Calculated properties

* Sr2Ni6Sn (space group C2/m), +0.5% uniaxial strain along [100]: r2SCAN meta-GGA longest center-to-vertex distance in the Ni coordination polyhedron 3.051 Å, avg. transverse strain εT -0.141 %
* Ga₃Rh₄Zr (space group R3̄m), (0001) in-plane biaxial strain of -1%: r2SCAN meta-GGA near-Fermi-level density of states (DOS, window half-width ≈ 0.2 eV) 0.512 states/eV per atom, ΔE vs. the undeformed cell 2.817 meV atom⁻¹, mean biaxial stress (tension positive) -3.020 GPa
* Al₂SrCa₂As₄ (space group C2/m): DFT (PBEsol) crystal density 3.994 g/cm3, ⟨dNN⟩ 2.657 Å, a-axis lattice constant 15.58 Å, lattice constant b 4.027 Å, c-axis lattice parameter 7.363 Å, β (conventional cell) 110.2 degrees
* MoNb₂O₈ (space group Cmm2), at 7.5 GPa: MS-PBEl electron effective mass 1.35 m_0
* FeP (space group I4/mmm): DFT (PBEsol) calculated energy band gap 0.00 eV
* FeBaSbO₆ (space group P312), spin-restricted: SCAN (remark: doubtful: it includes the strain energy of another functional's geometry) ΔE relative to the FM-initialized calculation 1759 meV per Fe atom
* C₂H₆Zn (space group P2₁/c): rVV10 (remark: doubtful) hole eff. mass (directional harmonic avg.) 2.077 m_0
* Ni₂Co₃Si₅ (space group C2/m): MACE-MPA-0 (machine-learned potential) bulk modulus 221 GPa